Computed values

Crystal, Symmetry, Method, Remark, Energy of mixing from SnO2 and GeO2 in the P42/mnm structure [meV/atom]
Ge1 O8 Sn3, Immm, PBEsol+D3(BJ), doubtful: it includes the strain energy of another functional's geometry, 31.43